alpha-ZrNI in Pmmn, no. 59 was studied in an optimally tuned hybrid with spin-orbit coupling, where its calculated band gap equals 2.90 eV.

LuAlF6 in P42/mcm was studied in hybrid DFT (HSE06), where its calculated band gap equals 9.72 eV.